DFT results

1. Ag₄ScSr₂YZn₄ (C2/m, no. 12): DFT (r2SCAN) near-Fermi-level density of states (DOS, window half-width ≈ 0.4 eV) 0.712 states/eV per atom
2. S₈Sn₂TiV (P3̄m1, no. 164), -3.6% biaxial strain in the (0001) plane: PBEsol+SOC near-Fermi-level density of states (DOS, window half-width ≈ 0.4 eV) 0.283 states/eV per atom, highest spin magnetic moment among all atomic sites 1.091 Bohr magnetons, magnitude of the largest atomic orbital magnetic moment 0.011 Bohr magnetons
3. O₈Pt₃ (R3̄, no. 148), -1% biaxial strain in the (0001) plane: TM near-Fermi-level density of states (DOS, window half-width ≈ 0.4 eV) 0.625 states/eV per atom, ΔE vs. the undeformed cell 2.290 meV/atom, avg. in-plane stress (+ = tension) -3.110 GPa
4. Cu7S5SeTe (R3m), at 9 GPa: WC near-Fermi-level density of states (DOS, window half-width ≈ 0.4 eV) 0.650 states/eV per atom